Relaxed structures from a DFT study of a regular O atom near the interface of HfO2 on Si(001)

They can include metastable forms and reference structures, such as a clean host or a free molecule. Learned potentials proposed many of the starting structures, and made any amorphous part.

A reaction's end (H5Hf39O90Si104, charge +1), relaxed in r2SCAN:
238
Lattice="10.8885 0 0 0 10.8885 0 -0.3885 -0.5417 31.6355" pbc="T T T"
O 1.493 9.424 0.126
O 6.631 9.631 0.115
O 1.268 4.203 0.27
Si 7.405 8.198 0.29
Si 0.311 10.527 0.381
Si 2.454 3.096 0.544
Si 0.034 5.226 0.638
Si 5.53 10.816 0.561
Si 5.876 4.922 0.71
Si 2.523 8.27 0.68
Si 7.555 3.19 0.757
H 8.88 8.681 0.89
Si 1.313 1.355 1.703
Si 4.041 4.088 1.942
Si 9.391 4.054 1.946
Si 1.238 6.787 1.937
Si 4.029 9.556 1.902
Si 9.64 9.643 1.932
Si 6.682 1.398 1.962
Si 6.683 6.733 1.963
Si 2.634 0.045 3.199
Si 8.1 0.014 3.216
Si 10.795 2.626 3.174
Si 5.299 2.69 3.341
Si 2.658 5.46 3.262
Si 8.142 5.482 3.325
Si 10.801 8.139 3.307
Si 5.332 8.155 3.269
Si 1.268 4.039 4.545
Si 9.461 1.332 4.611
Si 6.701 4.098 4.619
Si 3.971 6.812 4.647
Si 6.742 9.511 4.577
Si 1.281 9.562 4.594
Si 3.948 1.338 4.662
Si 9.454 6.821 4.696
Si 5.357 -0.031 5.949
Si 8.071 2.707 5.947
Si 10.787 -0.021 5.982
Si 2.592 2.717 5.978
Si -0.062 5.404 5.956
Si 5.333 5.44 5.988
Si 2.607 8.176 5.973
Si 8.062 8.179 5.992
Si 6.7 1.344 7.317
Si 1.238 1.357 7.33
Si 3.962 4.072 7.341
Si 9.434 4.066 7.302
Si 1.261 6.786 7.336
Si 6.695 6.812 7.328
Si 3.987 9.514 7.317
Si 9.418 9.521 7.354
Si 2.613 -0.012 8.65
Si 8.069 5.436 8.642
Si 8.043 -0.014 8.705
Si 5.328 2.696 8.683
Si 10.769 2.713 8.681
Si 2.61 5.43 8.713
Si 5.318 8.147 8.683
Si 10.766 8.136 8.693
Si 3.937 1.334 10.036
Si 9.411 1.365 10.039
Si 6.707 4.092 9.997
Si 9.401 6.766 10.049
Si 1.263 9.514 10.01
Si 1.229 4.059 10.063
Si 3.983 6.789 10.063
Si 6.653 9.505 10.053
Si -0.089 -0.001 11.355
Si 5.266 -0.029 11.404
Si 2.584 2.683 11.417
Si 8.056 2.756 11.366
Si -0.129 5.416 11.428
Si 5.346 5.402 11.396
Si 7.986 8.093 11.385
Si 2.602 8.158 11.386
Si 6.612 1.438 12.643
Si 9.39 9.504 12.6
Si 3.973 4.042 12.743
Si 1.275 6.78 12.742
Si 1.227 1.331 12.81
Si 9.396 4.065 12.811
Si 6.656 6.733 12.825
Si 3.914 9.492 12.807
Si 8.011 0.047 13.816
Si 10.715 8.154 13.969
Si 2.672 5.417 14.108
Si 2.567 -0.028 14.206
Si -0.103 2.727 14.181
Si 5.296 2.698 14.15
Si 8.019 5.367 14.221
Si 5.241 8.083 14.154
Si 6.698 9.598 15.154
Si 9.253 1.325 15.307
Si 9.486 6.771 15.412
Si 1.141 9.424 15.441
Si 1.329 4.096 15.522
Si 3.978 1.309 15.576
Si 6.615 4.021 15.625
Si 3.938 6.729 15.652
Si 8.116 8.334 16.43
Si 10.331 10.596 16.549
Si 0.35 5.872 16.714
Si 1.995 7.621 16.667
Si 5.56 -0.018 16.752
Si 7.694 2.285 16.803
Si 2.916 2.963 16.898
Si 5.147 5.199 17.105
O 9.184 9.478 17.193
O 6.648 1.096 17.338
O 6.976 7.641 17.319
O 4.034 4.016 17.589
O 10.568 0.434 18.01
H 8.396 2.824 17.993
O 4.993 9.881 17.954
H 2.157 8.053 18.072
O -0.02 5.419 18.219
O 2.351 2.328 18.299
O 5.732 5.759 18.532
Hf 5.951 7.996 19.014
Hf 9.201 10.227 19.282
Hf 0.962 1.39 19.44
O 7.686 8.985 19.391
O 1.634 10.282 19.518
O 3.877 7.872 19.554
Hf 3.636 9.98 19.678
O 10.546 2.834 19.768
O 8.542 6.154 19.82
O 8.051 0.888 19.859
O 4.284 1.044 19.916
Hf 10.074 4.856 19.938
O 5.932 3.003 19.993
Hf 3.899 3.157 20.15
O 10.085 8.734 20.27
Hf 6.788 4.954 20.408
O 2.433 4.538 20.454
O 8.46 3.77 20.611
O 5.446 9.714 20.599
Hf 6.208 0.889 20.739
O 6.484 7.137 20.741
O 10.451 0.371 20.767
O 4.769 5.047 21.013
O 2.044 1.95 21.054
Hf 3.286 6.593 21.097
Hf 8.358 7.843 21.148
Hf 9.166 2.009 21.344
Hf 0.815 9.562 21.445
O 0.302 5.265 21.516
O 1.472 7.63 21.554
O 2.905 10.063 21.615
O 7.575 9.892 21.872
O 7.268 1.944 22.139
O 4.013 2.861 22.201
Hf 1.612 3.788 22.247
O 4.366 7.646 22.29
O 9.086 6.327 22.391
O -0.274 2.811 22.54
O 6.854 4.938 22.456
O 5.215 0.463 22.619
Hf 3.175 0.874 22.698
Hf 5.653 9.082 22.699
O 10.113 8.712 22.811
O 2.988 5.404 22.901
Hf 0.107 6.747 22.97
Hf 4.978 4.497 23.178
O 7.369 7.956 23.238
O 0.994 -0.299 23.263
O 9.153 0.768 23.391
O 1.991 2.234 23.651
Hf 8.569 9.743 23.692
Hf 6.762 1.488 24.047
O 0.804 5.017 24.027
Hf 7.777 5.997 23.983
Hf 0.16 1.461 24.061
O 1.579 7.697 24.319
O 5.997 3.252 24.354
O 6.609 10.355 24.434
O 3.243 -0.245 24.458
O 5.655 5.978 24.465
O 4.901 8.578 24.693
O 9.874 6.641 24.813
Hf 2.562 5.945 24.902
O 3.618 4.197 25.066
O 8.488 4.407 25.176
Hf 1.591 9.565 25.188
O 0.189 2.837 25.518
O 5.084 1.357 25.556
O 7.952 1.509 25.747
Hf 10.447 4.776 25.731
O 8.804 9.599 25.686
O 0.677 0.385 25.781
O 7.577 7.011 25.834
Hf 4.767 10.282 25.802
Hf 5.588 7.233 26.033
Hf 4.303 2.97 26.416
O 1.347 5.586 26.501
O 3.581 6.792 26.459
Hf 9.344 7.747 26.534
O 0.285 8.698 26.698
O 3.027 9.429 26.695
Hf 7.719 3.298 26.809
O 5.859 4.188 26.873
O 6.158 9.184 26.996
Hf 7.962 -0.103 27.259
Hf 0.412 1.812 27.337
O 2.427 2.673 27.343
O 9.704 3.36 27.334
O 9.848 5.972 27.487
O 4.423 0.331 27.908
O 9.769 0.459 27.862
O 7.066 1.727 27.999
Hf 2.21 6.59 28.057
O 5.955 6.742 28.062
O 8.835 8.85 28.208
O 1.369 0.181 28.53
Hf 3.028 9.881 28.627
O 4.668 2.957 28.74
O 7.759 4.358 28.708
O 3.585 5.279 28.697
Hf -0.145 9.676 28.66
Hf 5.775 4.896 28.855
O 1.6 8.396 28.928
Hf 9.999 4.597 29
Hf 6.332 8.508 29.048
O 6.916 -0.433 29.112
O 0.447 2.935 29.093
Hf 5.582 1.163 29.245
Hf 2.424 3.59 29.159
O 1.109 5.321 29.163
O 4.42 8.66 29.383
O 7.268 7.235 30.415
O 10.207 10.168 30.539
O 2.763 2.396 30.726
O 5.36 4.825 30.801
O 4.71 0.207 30.856
H 7.392 2.265 30.937
O 9.765 5.109 30.92
H 2.782 7.031 31.17

A reaction's end (H5Hf39O90Si104, charge +1), relaxed in r2SCAN:
238
Lattice="10.8885 0 0 0 10.8885 0 -0.3885 -0.5417 31.6355" pbc="T T T"
O 1.273 9.369 0.086
O 1.175 4.152 0.248
Si 7.616 8.35 0.397
Si 0.086 10.476 0.378
Si 5.348 10.691 0.43
Si 2.374 3.061 0.537
Si 10.849 5.186 0.643
Si 2.336 8.241 0.647
Si 7.414 3.175 0.727
Si 5.795 4.974 0.728
Si 1.19 1.303 1.656
Si 9.293 9.459 1.704
Si 6.516 1.326 1.835
Si 9.282 4.021 1.912
Si 3.943 4.096 1.92
Si 1.114 6.755 1.949
Si 6.668 6.779 1.91
Si 3.886 9.495 1.856
Si 7.989 -0.026 3.112
Si 10.698 2.596 3.136
Si 2.517 0.012 3.158
Si 5.246 8.123 3.218
Si 10.608 8.143 3.203
Si 5.195 2.652 3.274
Si 2.561 5.447 3.257
Si 8.033 5.458 3.296
Si 9.335 1.296 4.539
Si 1.168 4.014 4.518
Si 1.137 9.517 4.516
Si 6.635 9.509 4.522
Si 3.847 1.309 4.614
Si 6.608 4.051 4.571
Si 3.888 6.798 4.619
Si 9.362 6.795 4.655
Si 5.265 -0.046 5.913
Si 10.681 -0.043 5.922
Si 2.505 2.693 5.942
Si 7.986 2.68 5.906
Si 5.25 5.409 5.947
Si 10.74 5.392 5.927
Si 2.499 8.164 5.918
Si 7.964 8.162 5.939
Si 1.147 1.326 7.285
Si 6.621 1.322 7.286
Si 3.884 4.047 7.308
Si 9.351 4.043 7.266
Si 1.186 6.766 7.305
Si 6.615 6.787 7.287
Si 3.892 9.494 7.272
Si 9.333 9.496 7.311
Si 2.535 -0.027 8.618
Si 10.697 2.695 8.646
Si 7.999 5.421 8.611
Si 5.24 8.129 8.642
Si 7.974 -0.033 8.673
Si 5.26 2.681 8.656
Si 2.543 5.414 8.685
Si 10.695 8.123 8.66
Si 3.873 1.315 10.008
Si 9.35 1.344 10.013
Si 1.167 4.038 10.034
Si 6.646 4.075 9.975
Si 9.341 6.748 10.022
Si 3.923 6.77 10.039
Si 1.2 9.495 9.987
Si 6.588 9.483 10.019
Si 10.748 -0.013 11.338
Si 8.007 2.744 11.347
Si 5.216 -0.042 11.38
Si 2.533 2.671 11.395
Si 5.296 5.391 11.379
Si 10.711 5.404 11.405
Si 2.553 8.146 11.367
Si 7.934 8.082 11.36
Si 6.573 1.42 12.629
Si 9.345 9.488 12.586
Si 3.929 4.025 12.729
Si 1.235 6.762 12.728
Si 1.187 1.318 12.796
Si 9.358 4.053 12.796
Si 6.616 6.721 12.809
Si 3.875 9.479 12.792
Si 7.981 0.039 13.812
Si 10.684 8.143 13.957
Si 5.265 2.688 14.139
Si 2.643 5.406 14.102
Si 5.214 8.077 14.146
Si 2.539 -0.035 14.197
Si -0.129 2.721 14.174
Si 7.991 5.364 14.208
Si 6.68 9.585 15.158
Si 9.236 1.315 15.305
Si 9.47 6.758 15.411
Si 1.119 9.411 15.43
Si 1.314 4.081 15.529
Si 3.962 1.293 15.577
Si 6.594 4.013 15.612
Si 3.921 6.716 15.648
Si 8.121 8.338 16.432
Si 10.332 10.599 16.555
Si 0.34 5.861 16.718
Si 1.982 7.615 16.667
Si 5.559 -0.024 16.76
Si 7.682 2.285 16.795
Si 2.921 2.956 16.908
Si 5.149 5.196 17.112
O 9.181 9.486 17.207
O 6.641 1.097 17.346
O 6.997 7.645 17.345
O 4.04 4.01 17.6
O 10.6 0.425 18.023
H 8.381 2.833 17.985
O 5.015 9.884 17.987
H 2.158 8.049 18.072
O -0.015 5.411 18.232
O 2.381 2.32 18.324
O 5.743 5.751 18.543
Hf 5.974 7.992 19.028
Hf 9.231 10.23 19.298
O 7.707 8.993 19.427
Hf 0.997 1.388 19.462
O 3.91 7.883 19.592
O 1.678 10.289 19.553
Hf 3.681 9.992 19.709
O 10.581 2.833 19.801
O 8.094 0.899 19.894
O 8.585 6.154 19.853
O 4.338 1.05 19.969
O 5.974 3.014 20.035
Hf 10.12 4.851 19.965
Hf 3.942 3.159 20.18
O 10.115 8.742 20.291
Hf 6.825 4.95 20.44
O 2.486 4.553 20.49
O 8.506 3.779 20.663
O 6.515 7.12 20.744
O 5.475 9.716 20.655
O 10.491 0.372 20.789
Hf 6.263 0.874 20.789
O 2.087 1.96 21.081
O 4.815 5.06 21.06
Hf 3.342 6.615 21.138
Hf 8.387 7.831 21.147
Hf 9.218 2.012 21.385
O 0.351 5.272 21.544
Hf 0.862 9.578 21.476
O 1.522 7.642 21.58
O 2.95 10.067 21.649
O 7.585 9.952 21.906
O 7.309 1.956 22.192
O 4.053 2.88 22.239
Hf 1.67 3.801 22.279
O 9.138 6.341 22.419
O 4.421 7.663 22.361
O 6.895 4.948 22.508
O -0.211 2.824 22.573
O 5.261 0.473 22.685
Hf 3.212 0.87 22.74
O 10.175 8.727 22.825
Hf 5.692 9.114 22.764
O 3.031 5.441 22.933
Hf 0.16 6.76 22.988
Hf 5.007 4.525 23.208
O 7.413 7.972 23.225
O 1.075 -0.265 23.29
O 9.241 0.776 23.384
O 2.055 2.248 23.694
Hf 8.633 9.767 23.675
Hf 7.843 6.023 24.015
Hf 0.223 1.475 24.094
Hf 6.773 1.494 24.084
O 0.859 5.039 24.064
O 1.629 7.739 24.349
O 5.962 3.246 24.432
O 3.336 -0.272 24.499
O 5.731 5.979 24.54
O 6.713 10.375 24.508
O 9.933 6.643 24.835
O 5.021 8.603 24.815
Hf 2.595 6.004 24.943
O 3.648 4.252 25.064
O 8.518 4.434 25.25
Hf 1.685 9.59 25.269
O 5.118 1.343 25.616
O 0.261 2.856 25.557
O 8.036 1.524 25.747
O 8.961 9.623 25.661
O 0.76 0.405 25.815
Hf 10.509 4.79 25.77
O 7.655 7.111 25.828
Hf 4.801 10.293 25.937
Hf 5.675 7.222 26.089
Hf 4.371 3.023 26.366
O 3.651 6.841 26.486
O 1.399 5.659 26.551
Hf 9.445 7.758 26.563
O 0.38 8.7 26.76
O 3.076 9.523 26.818
Hf 7.785 3.274 26.861
O 5.916 4.177 26.931
Hf 8.058 -0.154 27.159
O 6.317 9.315 27.168
Hf 0.484 1.82 27.372
O 2.543 2.693 27.372
O 9.76 3.365 27.367
O 9.882 5.982 27.512
O 9.832 0.481 27.854
O 4.551 0.311 28.006
O 7.06 1.613 27.989
Hf 2.332 6.671 28.119
O 6.146 6.739 28.116
O 8.912 8.901 28.183
O 1.436 0.216 28.595
O 3.678 5.286 28.667
Hf -0.055 9.706 28.696
O 7.806 4.287 28.756
O 4.758 2.968 28.88
Hf 5.856 4.899 28.915
Hf 3.138 9.941 28.851
Hf 10.093 4.62 29.027
O 1.662 8.466 29.016
O 0.532 2.977 29.093
Hf 2.496 3.63 29.18
O 1.197 5.372 29.187
O 4.397 8.427 29.232
Hf 6.364 8.441 29.186
Hf 5.626 1.251 29.317
O 7.167 -0.428 29.44
H 7.969 -0.392 29.995
O 7.488 7.345 30.493
O 10.053 10.226 30.502
O 4.446 -0.052 30.63
O 2.759 2.409 30.741
O 5.347 4.921 30.817
H 7.228 2.29 30.87
O 9.75 5.118 30.905
H 2.606 7.014 31.135
O 6.068 8.988 31.573

A reaction's end (H5Hf39O90Si104, charge +1), relaxed in HSE06:
238
Lattice="10.8885 0 0 0 10.8885 0 -0.3885 -0.5417 31.6355" pbc="T T T"
O 1.498 9.438 0.153
O 6.661 9.676 0.24
O 1.264 4.206 0.311
Si 7.407 8.238 0.338
Si 0.314 10.538 0.391
Si 2.452 3.105 0.575
Si 5.549 10.857 0.619
Si 5.886 4.934 0.732
Si 0.036 5.237 0.654
Si 2.529 8.294 0.716
Si 7.562 3.212 0.808
H 8.908 8.674 0.915
Si 1.307 1.366 1.725
Si 4.03 9.586 1.932
Si 9.64 9.657 1.949
Si 6.687 1.433 2.02
Si 4.045 4.104 1.96
Si 9.396 4.081 1.979
Si 6.68 6.749 1.986
Si 1.239 6.802 1.956
Si 8.103 0.027 3.242
Si 2.627 0.064 3.224
Si 10.794 2.64 3.193
Si 2.659 5.475 3.278
Si 8.138 5.504 3.349
Si 5.328 8.171 3.288
Si 10.802 8.153 3.325
Si 5.293 2.719 3.376
Si 9.462 1.346 4.631
Si 1.269 4.052 4.558
Si 6.7 4.12 4.642
Si 6.74 9.523 4.593
Si 1.278 9.575 4.611
Si 3.942 1.356 4.684
Si 3.969 6.827 4.663
Si 9.453 6.84 4.715
Si 5.354 -0.018 5.959
Si 10.786 -0.009 5.997
Si 2.587 2.733 5.995
Si 8.067 2.72 5.958
Si -0.064 5.416 5.964
Si 5.33 5.458 6.004
Si 2.603 8.188 5.985
Si 8.058 8.194 6.008
Si 1.235 1.369 7.341
Si 6.697 1.356 7.324
Si 9.432 4.077 7.307
Si 1.258 6.797 7.343
Si 6.692 6.826 7.339
Si 3.984 9.525 7.323
Si 3.96 4.086 7.351
Si 9.415 9.535 7.365
Si 8.066 5.445 8.644
Si 2.61 -0.003 8.653
Si 8.038 -0.002 8.709
Si 5.324 2.705 8.686
Si 10.763 2.723 8.684
Si 2.605 5.441 8.718
Si 10.761 8.145 8.696
Si 5.313 8.159 8.688
Si 3.933 1.342 10.034
Si 9.405 1.374 10.039
Si 6.703 4.101 9.995
Si 9.397 6.773 10.049
Si 1.259 9.522 10.008
Si 1.224 4.067 10.061
Si 3.978 6.798 10.064
Si 6.648 9.515 10.053
Si -0.095 0.005 11.349
Si 5.26 -0.022 11.401
Si 2.577 2.687 11.409
Si 8.051 2.764 11.361
Si -0.134 5.422 11.424
Si 5.34 5.408 11.389
Si 7.979 8.098 11.377
Si 2.595 8.166 11.381
Si 6.607 1.445 12.633
Si 9.383 9.508 12.588
Si 3.966 4.045 12.728
Si 1.27 6.784 12.733
Si 1.221 1.335 12.8
Si 9.392 4.071 12.803
Si 6.651 6.739 12.814
Si 3.907 9.498 12.8
Si 8.003 0.05 13.8
Si 10.707 8.156 13.952
Si 5.287 2.702 14.132
Si 2.665 5.417 14.09
Si 5.234 8.085 14.139
Si 2.558 -0.024 14.193
Si -0.109 2.729 14.168
Si 8.012 5.372 14.205
Si 6.688 9.602 15.138
Si 9.248 1.324 15.288
Si 9.478 6.776 15.395
Si 1.131 9.423 15.42
Si 1.323 4.099 15.503
Si 3.971 1.313 15.555
Si 6.606 4.025 15.6
Si 3.932 6.724 15.627
Si 8.108 8.341 16.412
Si 10.322 10.593 16.534
Si 1.989 7.616 16.635
Si 5.549 -0.014 16.732
Si 0.341 5.871 16.691
Si 7.684 2.286 16.768
Si 2.911 2.966 16.878
Si 5.142 5.199 17.084
O 9.175 9.481 17.177
O 6.637 1.104 17.302
O 6.968 7.657 17.304
O 4.029 4.018 17.558
O 4.984 9.898 17.942
O 10.567 0.422 17.995
H 8.381 2.821 17.961
H 2.167 8.044 18.038
O -0.036 5.417 18.192
O 2.348 2.326 18.275
O 5.729 5.756 18.508
Hf 5.952 7.995 19.005
Hf 9.2 10.219 19.271
Hf 0.965 1.384 19.421
O 7.693 8.97 19.389
O 3.878 7.876 19.544
O 1.638 10.283 19.508
Hf 3.64 9.98 19.675
O 10.547 2.827 19.756
O 8.547 6.143 19.825
O 8.048 0.873 19.856
O 4.28 1.045 19.928
Hf 10.077 4.847 19.917
O 5.925 2.995 20.006
Hf 3.894 3.157 20.154
O 10.082 8.734 20.268
Hf 6.789 4.95 20.407
O 2.435 4.543 20.455
O 8.463 3.762 20.588
O 5.451 9.716 20.589
O 10.455 0.368 20.746
Hf 6.205 0.892 20.738
O 6.487 7.124 20.721
O 2.044 1.958 21.035
O 4.769 5.042 21.008
Hf 3.288 6.591 21.092
Hf 8.357 7.833 21.141
Hf 9.17 2.005 21.323
Hf 0.81 9.555 21.435
O 0.294 5.255 21.507
O 1.468 7.624 21.548
O 2.896 10.064 21.604
O 7.575 9.871 21.873
O 7.282 1.927 22.137
O 3.998 2.865 22.197
Hf 1.607 3.784 22.239
O 4.369 7.645 22.277
O 9.086 6.325 22.395
O -0.276 2.796 22.529
O 6.853 4.933 22.451
O 5.215 0.465 22.612
Hf 3.173 0.872 22.683
Hf 5.657 9.076 22.693
O 10.114 8.703 22.805
O 2.989 5.405 22.896
Hf 0.105 6.739 22.964
Hf 4.976 4.494 23.172
O 7.367 7.943 23.231
O 0.993 -0.309 23.256
O 9.158 0.75 23.396
O 1.984 2.223 23.633
Hf 8.566 9.728 23.687
Hf 6.759 1.479 24.044
O 0.805 5.011 24.021
Hf 7.779 5.986 23.983
Hf 0.159 1.451 24.052
O 5.98 3.233 24.336
O 1.573 7.685 24.317
O 3.248 -0.256 24.441
O 6.606 10.346 24.417
O 5.666 5.963 24.465
O 4.909 8.562 24.686
O 9.873 6.622 24.812
Hf 2.557 5.935 24.895
O 3.621 4.194 25.061
O 8.487 4.394 25.186
Hf 1.593 9.561 25.172
O 0.185 2.822 25.514
O 5.087 1.343 25.565
Hf 10.447 4.762 25.73
O 8.795 9.582 25.682
O 0.688 0.381 25.769
O 7.938 1.495 25.754
O 7.58 7.001 25.831
Hf 4.769 10.266 25.787
Hf 5.592 7.218 26.03
Hf 4.304 2.961 26.408
O 1.35 5.571 26.495
O 3.582 6.775 26.455
Hf 9.352 7.736 26.528
O 0.281 8.702 26.688
O 3.032 9.419 26.671
Hf 7.731 3.281 26.826
O 5.865 4.153 26.882
O 6.147 9.159 26.984
Hf 7.977 -0.115 27.26
Hf 0.424 1.799 27.329
O 2.436 2.656 27.345
O 9.718 3.354 27.335
O 9.859 5.961 27.488
O 4.43 0.306 27.916
O 9.785 0.444 27.857
O 7.094 1.71 28.022
Hf 2.216 6.557 28.051
O 5.954 6.716 28.065
O 8.849 8.841 28.199
O 1.379 0.157 28.522
Hf 3.029 9.857 28.599
O 7.765 4.345 28.709
O 3.591 5.249 28.697
Hf -0.139 9.664 28.661
O 4.675 2.931 28.751
Hf 5.771 4.865 28.864
O 1.609 8.368 28.905
Hf 10.011 4.584 29.004
Hf 6.328 8.489 29.029
O 6.923 -0.46 29.096
O 0.457 2.918 29.086
Hf 5.598 1.136 29.247
Hf 2.429 3.565 29.169
O 1.122 5.293 29.162
O 4.431 8.676 29.399
O 7.25 7.299 30.457
O 10.227 10.164 30.543
O 2.751 2.401 30.757
O 5.386 4.811 30.814
O 4.776 0.238 30.899
O 9.784 5.099 30.924
H 7.418 2.275 30.999
H 2.793 7.056 31.21

A reaction's end (H5Hf39O90Si104, charge +1), relaxed in HSE06:
238
Lattice="10.8885 0 0 0 10.8885 0 -0.3885 -0.5417 31.6355" pbc="T T T"
O 1.471 9.455 0.148
O 6.807 9.96 0.18
O 1.245 4.217 0.302
Si 0.243 10.515 0.398
Si 7.786 8.43 0.495
Si 2.428 3.113 0.59
Si 5.464 0.11 0.698
Si 5.888 5.016 0.735
Si 0.022 5.252 0.651
Si 2.5 8.306 0.702
Si 7.531 3.259 0.822
Si 1.262 1.366 1.711
Si 9.464 9.529 1.777
Si 4.033 4.152 1.947
Si 6.715 6.859 1.926
Si 4.022 9.576 1.93
Si 9.376 4.113 1.986
Si 1.212 6.824 1.954
Si 6.67 1.508 2.09
Si 8.123 0.028 3.206
Si 2.61 0.086 3.205
Si 10.777 2.662 3.19
Si 2.64 5.504 3.272
Si 8.103 5.556 3.331
Si 5.342 8.192 3.289
Si 10.732 8.193 3.261
Si 5.258 2.791 3.407
Si 9.436 1.367 4.614
Si 1.252 4.077 4.551
Si 6.687 4.174 4.649
Si 1.236 9.586 4.565
Si 6.736 9.57 4.582
Si 3.917 1.382 4.676
Si 3.955 6.857 4.651
Si 9.44 6.869 4.695
Si 5.337 0.012 5.949
Si 8.05 2.747 5.944
Si 10.77 0.014 5.974
Si 2.565 2.756 5.991
Si 10.806 5.443 5.951
Si 5.311 5.497 6.009
Si 2.572 8.218 5.956
Si 8.044 8.22 5.992
Si 1.214 1.387 7.331
Si 6.681 1.383 7.315
Si 3.944 4.108 7.344
Si 9.416 4.101 7.296
Si 1.244 6.82 7.328
Si 6.68 6.86 7.336
Si 3.96 9.549 7.302
Si 9.404 9.558 7.35
Si 2.593 0.018 8.642
Si 8.05 5.468 8.634
Si 8.024 0.019 8.695
Si 5.308 2.728 8.68
Si 10.744 2.744 8.674
Si 2.588 5.463 8.708
Si 5.292 8.187 8.677
Si 10.747 8.166 8.684
Si 3.919 1.36 10.026
Si 9.391 1.392 10.031
Si 6.691 4.121 9.988
Si 9.385 6.792 10.04
Si 1.246 9.54 10
Si 6.633 9.538 10.042
Si 1.209 4.085 10.052
Si 3.965 6.817 10.053
Si -0.109 0.022 11.341
Si 5.247 -0.004 11.394
Si 2.562 2.705 11.401
Si 8.037 2.781 11.355
Si 5.327 5.426 11.382
Si 10.741 5.438 11.416
Si 7.964 8.117 11.367
Si 2.582 8.182 11.374
Si 6.596 1.459 12.629
Si 9.371 9.522 12.581
Si 3.955 4.058 12.722
Si 1.26 6.796 12.726
Si 1.208 1.35 12.793
Si 9.381 4.084 12.797
Si 6.64 6.754 12.807
Si 3.897 9.511 12.793
Si 7.993 0.062 13.796
Si 10.695 8.166 13.944
Si 5.275 2.713 14.128
Si 2.656 5.428 14.087
Si 5.223 8.097 14.134
Si 2.546 -0.013 14.186
Si -0.12 2.741 14.165
Si 8.001 5.384 14.198
Si 6.681 9.61 15.134
Si 9.24 1.332 15.288
Si 9.473 6.782 15.389
Si 1.122 9.429 15.412
Si 1.318 4.106 15.502
Si 3.963 1.318 15.552
Si 6.598 4.032 15.594
Si 3.926 6.732 15.626
Si 8.101 8.344 16.404
Si 10.315 10.597 16.528
Si 1.983 7.625 16.632
Si 5.543 -0.011 16.731
Si 0.336 5.878 16.689
Si 7.673 2.292 16.766
Si 2.908 2.97 16.879
Si 5.138 5.202 17.083
O 9.167 9.484 17.174
O 6.625 1.111 17.305
O 6.964 7.66 17.299
O 4.026 4.021 17.566
O 4.984 9.897 17.945
O 10.57 0.414 17.995
H 8.367 2.828 17.96
H 2.161 8.057 18.035
O -0.038 5.419 18.192
O 2.354 2.327 18.283
O 5.734 5.752 18.509
Hf 5.957 7.985 19.004
Hf 9.206 10.202 19.268
Hf 0.97 1.368 19.417
O 7.7 8.952 19.393
O 1.642 10.269 19.508
O 3.882 7.865 19.551
Hf 3.644 9.966 19.672
O 10.553 2.814 19.757
O 8.548 6.13 19.828
O 8.052 0.854 19.852
O 4.276 1.034 19.931
Hf 10.081 4.835 19.912
O 5.924 2.981 20.006
Hf 3.89 3.146 20.141
O 10.089 8.718 20.269
Hf 6.791 4.94 20.402
O 2.436 4.531 20.458
O 8.465 3.748 20.58
O 5.457 9.707 20.591
O 10.46 0.352 20.747
Hf 6.206 0.889 20.728
O 6.489 7.114 20.725
O 2.044 1.941 21.036
O 4.771 5.029 21.006
Hf 3.296 6.579 21.097
Hf 8.363 7.817 21.144
Hf 9.177 1.992 21.314
Hf 0.814 9.536 21.434
O 0.295 5.232 21.508
O 1.472 7.605 21.553
O 2.9 10.049 21.604
O 7.586 9.841 21.878
O 7.294 1.908 22.13
O 3.994 2.852 22.191
Hf 1.611 3.761 22.239
O 4.372 7.632 22.291
O 6.854 4.924 22.448
O 9.089 6.303 22.398
O -0.272 2.769 22.534
O 5.227 0.457 22.609
Hf 3.184 0.855 22.68
Hf 5.668 9.061 22.69
O 10.116 8.677 22.807
O 2.992 5.385 22.899
Hf 0.109 6.713 22.964
Hf 4.98 4.468 23.166
O 7.369 7.916 23.238
O 0.997 -0.341 23.263
O 9.153 0.726 23.41
O 1.989 2.195 23.635
Hf 8.573 9.7 23.694
Hf 6.773 1.449 24.033
O 0.806 4.982 24.022
Hf 7.785 5.962 23.985
Hf 0.164 1.419 24.051
O 5.991 3.2 24.309
O 1.579 7.657 24.323
O 3.268 -0.29 24.439
O 6.604 10.316 24.41
O 5.67 5.928 24.481
O 4.931 8.533 24.713
O 9.873 6.589 24.814
Hf 2.557 5.904 24.896
O 3.623 4.161 25.056
O 8.478 4.362 25.197
Hf 1.611 9.534 25.176
O 0.187 2.789 25.515
O 5.083 1.324 25.563
Hf 10.441 4.726 25.732
O 8.804 9.559 25.689
O 0.702 0.35 25.771
O 7.931 1.442 25.768
O 7.584 6.985 25.834
Hf 4.785 10.247 25.797
Hf 5.598 7.182 26.031
Hf 4.284 2.927 26.407
O 1.345 5.537 26.492
O 3.587 6.739 26.46
Hf 9.367 7.708 26.527
O 0.293 8.665 26.693
O 3.054 9.389 26.679
Hf 7.728 3.224 26.827
O 5.862 4.09 26.874
O 6.201 9.18 27.018
Hf 7.981 -0.173 27.286
Hf 0.425 1.764 27.331
O 9.713 3.317 27.332
O 2.431 2.621 27.356
O 9.851 5.929 27.49
O 4.445 0.273 27.926
O 9.795 0.406 27.857
O 7.093 1.633 28.038
Hf 2.208 6.519 28.048
O 5.982 6.666 28.079
O 8.839 8.821 28.194
O 1.398 0.119 28.523
Hf 3.049 9.812 28.613
O 7.754 4.289 28.71
O 3.584 5.21 28.686
Hf -0.123 9.64 28.673
O 4.672 2.899 28.771
Hf 5.756 4.806 28.859
O 1.63 8.332 28.91
Hf 9.999 4.55 29.007
Hf 6.378 8.421 29.03
O 0.443 2.885 29.087
Hf 2.407 3.538 29.18
O 1.111 5.262 29.16
Hf 5.585 1.118 29.263
O 6.932 10.384 29.277
O 4.484 8.667 29.418
O 10.213 10.166 30.521
O 7.413 7.53 30.564
O 2.733 2.403 30.771
O 5.405 4.849 30.8
O 4.713 0.293 30.931
O 9.768 5.098 30.91
H 7.36 2.283 31.015
H 6.873 9.899 31.071
H 2.767 7.077 31.192
